{"formula": "TiTa6Sn", "sg": "Amm2, #38", "xc": "r2SCAN", "number of 3d electrons per titanium atom in filled states": 2.9, "band center ε_3d − EF of occupied Ti states [eV]": -1.38, "number of 5d electrons per tantalum atom in filled states": 4.0, "band center ε_5d − EF of occupied Ta states [eV]": -1.90, "number of 5s electrons per tin atom in filled states": 1.3, "band center ε_5s − EF of occupied Sn states [eV]": -8.60}
{"formula": "BaCaLa2Se4", "sg": "P2/m, #10", "xc": "r²SCAN+rVV10", "number of 5p electrons per barium atom in filled states": 6.0, "band center ε_5p − EF of occupied Ba states [eV]": -14.05, "number of 5d electrons per lanthanum atom in filled states": 2.1, "number of 4f electrons per lanthanum atom in filled states": 0.2, "band center ε_4f − EF of occupied La states [eV]": -2.78, "number of 4p electrons per selenium atom in filled states": 4.9}